1. ordered In0.8Ga0.2P0.6Sb0.4 (No. 44): r2SCAN meta-GGA a 4.286 Å, unit-cell parameter b 4.306 Å, c-axis lattice parameter 30.43 Å, mass per unit volume 5.118 g/cm3, mean distance to the closest neighbouring atom 2.604 Å
2. AuInTe2 (I-42d): vdW-DF2 atomic volume 38 Å3/atom
3. Pb3SnSe4 (No. 123): r2SCAN meta-GGA mass per unit volume 7.566 g/cm3, mean distance to the closest neighbouring atom 3.051 Å, a 4.339 Å, c-axis lattice parameter 12.31 Å, mean bond length between the Se site and its 6 nearest neighbours 3.071 Å
4. MoIr3 (No. 221): r2SCAN meta-GGA mass per unit volume 19.37 g/cm3, mean distance to the closest neighbouring atom 2.732 Å, a 3.863 Å, mean bond length between the Mo site and its 12 nearest neighbours 2.732 Å
5. YCoAl5 (No. 123): r2SCAN meta-GGA room-temperature resistivity 10 uOhm cm
6. BaYCuSe3 (No. 63), -3% equibiaxial strain in (001), other strain components zero: r2SCAN meta-GGA total energy per atom referenced to zero strain 19.78 meV atom⁻¹, ⟨σ_∥⟩ (tension positive) -4.375 GPa
7. In4BAs4Sb (No. 160): AM05 (remark: doubtful: it includes the strain energy of another functional's geometry) formation energy from the elements 0.1 eV per atom
8. Al3NbO7 (Cmcm): r2SCAN+D3(BJ)-ATM atomic volume 12 Å3/atom
9. Pb3Sn3Se2Te4 (No. 12), ε_biax = -1.5% in the (010) plane: SevenNet-0 (machine-learned potential) total energy per atom referenced to zero strain 3.186 meV atom⁻¹, ⟨σ_∥⟩ (tension positive) -1.077 GPa
10. Cu6SiO8 (No. 216): MS-B86bl formation energy from the elements -0.5 eV per atom
11. Ca4LaYN4 (No. 10): r2SCAN+SOC density of states within about 0.4 eV of the Fermi energy 0.159 states/eV per atom
12. W2NbIr (No. 40): GGA-PBEsol elastic Debye temperature θ_D 365.8 K
13. W3Fe5 (No. 123), at 1.5 GPa: EAM (force field) lowest zone-center optical phonon frequency (negative if imaginary) 76.79 cm-1
14. BaAlGaB2O7 (No. 146), +2.4% strain along [11-20], no Poisson relaxation: r2SCAN meta-GGA (remark: without LO-TO splitting) highest Γ-point phonon frequency 1281 cm-1
15. V5Zn (No. 65), in the V5Au lattice: vdW-DF density of states within about 0.2 eV of the Fermi energy 1.168 states/eV per atom
16. ordered ZnS0.5Se0.5 (No. 115), ε_biax = +0.8% in the (001) plane: r2SCAN meta-GGA calculated lowest direct band-gap energy E_dir 2.175 eV
17. W2AlC (No. 194), ε_biax = -2.25% in the (10-10) plane: GGA-PBEsol (remark: without LO-TO splitting) highest Γ-point phonon frequency 726 cm-1
18. La6MoO12 (No. 148): HSE06 hybrid DFT calculated lowest direct band-gap energy E_dir 3.760 eV
19. L12 Mn3Ge (Pm-3m), +1.2% uniaxial strain along [001]: HSE06 hybrid DFT (remark: doubtful) atomic volume 17 Å3/atom
20. Ag2ZnGa (No. 69): PET-MAD-S 1.6 (machine-learned potential) atomic volume 16 Å3/atom
21. Rb2AlH5 (No. 123), in the Cs2AlH5 lattice: HSE06 hybrid DFT calculated lowest direct band-gap energy E_dir 3.426 eV
22. FeCoS2 (No. 115): vdW-DF-cx atomic volume 15 Å3/atom
23. Cd2Zn2SSe3 (Amm2): r2SCAN+D3(BJ) (remark: doubtful: it includes the strain energy of another functional's geometry) formation energy from the elements -0.8 eV per atom
24. Ti4CAs2N (No. 164): GGA-PBEsol formation energy from the elements -1.2 eV per atom